Computed values

r2SCAN meta-GGA run on Sc3As2P (space group P-3m1) finished: shear modulus μ = 63.5 GPa, Young modulus = 156 GPa, Poisson's ratio (μ) = 0.23, D_calc = 4.38 g/cc, bulk modulus of elasticity = 95.3 GPa, universal elastic anisotropy index = 0.35
r2SCAN meta-GGA run on BaMg3Au2 (space group P6/mmm) finished: shear modulus μ = 22.5 GPa, Young modulus = 58.8 GPa, Poisson's ratio (μ) = 0.31, D_calc = 6.85 g/cc, bulk modulus of elasticity = 50.6 GPa, universal elastic anisotropy index = 0.18
r2SCAN+rVV10 run on AgNO2 (space group C2) finished: shear modulus μ = 9.6 GPa, Young modulus = 26.9 GPa, Poisson's ratio (μ) = 0.40, D_calc = 5.02 g/cc, bulk modulus of elasticity = 37.5 GPa, universal elastic anisotropy index = 28 [expt.: AgNO2 (Imm2): density 4.453 g/cm³]
r2SCAN meta-GGA run on Ge2SbO6 (space group C2/c) finished: shear modulus μ = 30.9 GPa, Young modulus = 78.9 GPa, Poisson's ratio (μ) = 0.28, D_calc = 4.78 g/cc, bulk modulus of elasticity = 58.5 GPa, universal elastic anisotropy index = 2.3
r2SCAN meta-GGA run on Ti2VMo2 (space group R-3m) finished: shear modulus μ = 48.9 GPa, Young modulus = 134 GPa, Poisson's ratio (μ) = 0.37, D_calc = 7.30 g/cc, bulk modulus of elasticity = 170 GPa, universal elastic anisotropy index = 1.1
r2SCAN+U run on Cr8O21 (space group P-1) finished: shear modulus μ = 17.0 GPa, Young modulus = 42.7 GPa, Poisson's ratio (μ) = 0.26, D_calc = 3.08 g/cc, bulk modulus of elasticity = 24.5 GPa, universal elastic anisotropy index = 2.8
r2SCAN+U run on Mg3Fe4V6O24 (space group P-1) finished: shear modulus μ = 46.3 GPa, Young modulus = 120 GPa, Poisson's ratio (μ) = 0.29, D_calc = 3.55 g/cc, bulk modulus of elasticity = 93.8 GPa, universal elastic anisotropy index = 0.32
r2SCAN meta-GGA run on CaAu2Al3 (space group C2/m) finished: shear modulus μ = 39.7 GPa, Young modulus = 104 GPa, Poisson's ratio (μ) = 0.31, D_calc = 7.35 g/cc, bulk modulus of elasticity = 92.2 GPa, universal elastic anisotropy index = 0.15
r2SCAN meta-GGA run on Y2MnRh4P3 (space group P-4m2) finished: shear modulus μ = 64.5 GPa, Young modulus = 172 GPa, Poisson's ratio (μ) = 0.33, D_calc = 7.63 g/cc, bulk modulus of elasticity = 168 GPa, universal elastic anisotropy index = 0.24
r2SCAN meta-GGA run on MnRu5Si4 (space group P4/mmm) finished: shear modulus μ = 110 GPa, Young modulus = 288 GPa, Poisson's ratio (μ) = 0.31, D_calc = 8.87 g/cc, bulk modulus of elasticity = 250 GPa, universal elastic anisotropy index = 0.54
r2SCAN meta-GGA run on Y12Co6Te (space group Im-3) finished: shear modulus μ = 26.7 GPa, Young modulus = 68.4 GPa, Poisson's ratio (μ) = 0.28, D_calc = 5.54 g/cc, bulk modulus of elasticity = 52.2 GPa, universal elastic anisotropy index = 0.02
r2SCAN meta-GGA run on CaCuIn (space group P-62m) finished: shear modulus μ = 28.4 GPa, Young modulus = 72.8 GPa, Poisson's ratio (μ) = 0.28, D_calc = 5.50 g/cc, bulk modulus of elasticity = 55.6 GPa, universal elastic anisotropy index = 0.80
r2SCAN+rVV10 run on C4H18B12 (space group C2/c) finished: shear modulus μ = 4.1 GPa, Young modulus = 10.6 GPa, Poisson's ratio (μ) = 0.30, D_calc = 1.14 g/cc, bulk modulus of elasticity = 8.8 GPa, universal elastic anisotropy index = 7.0
r2SCAN meta-GGA run on AgNi6S8 (space group R-3) finished: shear modulus μ = 20.9 GPa, Young modulus = 56.0 GPa, Poisson's ratio (μ) = 0.34, D_calc = 4.89 g/cc, bulk modulus of elasticity = 55.2 GPa, universal elastic anisotropy index = 2.9
r2SCAN meta-GGA run on Tc5Si3 (space group I4/mcm) finished: shear modulus μ = 113 GPa, Young modulus = 298 GPa, Poisson's ratio (μ) = 0.32, D_calc = 8.97 g/cc, bulk modulus of elasticity = 281 GPa, universal elastic anisotropy index = 0.09 [expt.: Tc5Si3 (phase not stated): density 8.968 g/cm³ (X-ray)]
r2SCAN meta-GGA run on Sr3MgGeN4 (space group Pnna) finished: shear modulus μ = 44.5 GPa, Young modulus = 113 GPa, Poisson's ratio (μ) = 0.27, D_calc = 4.68 g/cc, bulk modulus of elasticity = 79.4 GPa, universal elastic anisotropy index = 0.57
r2SCAN meta-GGA run on Rh5Sn3 (space group Cmmm) finished: shear modulus μ = 81.0 GPa, Young modulus = 213 GPa, Poisson's ratio (μ) = 0.32, D_calc = 11.3 g/cc, bulk modulus of elasticity = 192 GPa, universal elastic anisotropy index = 0.13
r2SCAN meta-GGA run on Sr6AgIn5 (space group Cmmm) finished: shear modulus μ = 16.8 GPa, Young modulus = 42.7 GPa, Poisson's ratio (μ) = 0.27, D_calc = 5.09 g/cc, bulk modulus of elasticity = 30.8 GPa, universal elastic anisotropy index = 2.3
r2SCAN meta-GGA run on LaCdPO (space group R-3m) finished: shear modulus μ = 46.1 GPa, Young modulus = 117 GPa, Poisson's ratio (μ) = 0.27, D_calc = 6.06 g/cc, bulk modulus of elasticity = 85.1 GPa, universal elastic anisotropy index = 0.01
r2SCAN+U run on Rb2NiO2 (space group I4/mmm) finished: shear modulus μ = 12.9 GPa, Young modulus = 33.9 GPa, Poisson's ratio (μ) = 0.31, D_calc = 3.85 g/cc, bulk modulus of elasticity = 29.0 GPa, universal elastic anisotropy index = 0.94
r2SCAN meta-GGA run on La2SiO4(CO3) (space group P-1) finished: shear modulus μ = 46.1 GPa, Young modulus = 122 GPa, Poisson's ratio (μ) = 0.32, D_calc = 5.04 g/cc, bulk modulus of elasticity = 111 GPa, universal elastic anisotropy index = 0.51
r2SCAN meta-GGA run on Y2TaRu5Si2 (space group P4/mbm) finished: shear modulus μ = 108 GPa, Young modulus = 275 GPa, Poisson's ratio (μ) = 0.27, D_calc = 9.47 g/cc, bulk modulus of elasticity = 201 GPa, universal elastic anisotropy index = 0.06
r2SCAN meta-GGA run on MgTiCuZn (space group F-43m) finished: shear modulus μ = 56.8 GPa, Young modulus = 144 GPa, Poisson's ratio (μ) = 0.27, D_calc = 5.54 g/cc, bulk modulus of elasticity = 103 GPa, universal elastic anisotropy index = 1.6
r2SCAN meta-GGA run on BeSO4 (space group I-4) finished: shear modulus μ = 36.9 GPa, Young modulus = 82.8 GPa, Poisson's ratio (μ) = 0.12, D_calc = 2.50 g/cc, bulk modulus of elasticity = 33.3 GPa, universal elastic anisotropy index = 0.80 [expt.: density 2.44 g/cm³ (298 K)]
r2SCAN+U run on Cu2CoB2O6 (space group P21/c) finished: shear modulus μ = 45.7 GPa, Young modulus = 121 GPa, Poisson's ratio (μ) = 0.32, D_calc = 4.59 g/cc, bulk modulus of elasticity = 89.8 GPa, universal elastic anisotropy index = 3.8
r2SCAN+U run on BaMn2Ti2O7 (space group Imm2) finished: shear modulus μ = 39.5 GPa, Young modulus = 106 GPa, Poisson's ratio (μ) = 0.33, D_calc = 4.70 g/cc, bulk modulus of elasticity = 94.6 GPa, universal elastic anisotropy index = 1.9
r2SCAN meta-GGA run on Ba2SrIn2 (space group C2/m) finished: shear modulus μ = 7.9 GPa, Young modulus = 20.9 GPa, Poisson's ratio (μ) = 0.33, D_calc = 4.91 g/cc, bulk modulus of elasticity = 20.6 GPa, universal elastic anisotropy index = 2.8
r2SCAN+U run on BiFeCr2O8 (space group C2/m) finished: shear modulus μ = 91.9 GPa, Young modulus = 238 GPa, Poisson's ratio (μ) = 0.29, D_calc = 6.34 g/cc, bulk modulus of elasticity = 185 GPa, universal elastic anisotropy index = 2.0
r2SCAN meta-GGA run on Y3CuO6 (space group P-1) finished: shear modulus μ = 68.3 GPa, Young modulus = 178 GPa, Poisson's ratio (μ) = 0.30, D_calc = 5.50 g/cc, bulk modulus of elasticity = 147 GPa, universal elastic anisotropy index = 0.91
r2SCAN meta-GGA run on Y3RuGa3Sn2 (space group P-62m) finished: shear modulus μ = 46.0 GPa, Young modulus = 115 GPa, Poisson's ratio (μ) = 0.25, D_calc = 6.85 g/cc, bulk modulus of elasticity = 76.5 GPa, universal elastic anisotropy index = 0.68
r2SCAN meta-GGA run on La2Y7 (space group P-31m) finished: shear modulus μ = 21.1 GPa, Young modulus = 52.3 GPa, Poisson's ratio (μ) = 0.24, D_calc = 4.80 g/cc, bulk modulus of elasticity = 33.9 GPa, universal elastic anisotropy index = 1.6
r2SCAN meta-GGA run on Y2Ag3Ga (space group Pmm2) finished: shear modulus μ = 27.8 GPa, Young modulus = 74.5 GPa, Poisson's ratio (μ) = 0.34, D_calc = 7.34 g/cc, bulk modulus of elasticity = 72.3 GPa, universal elastic anisotropy index = 0.67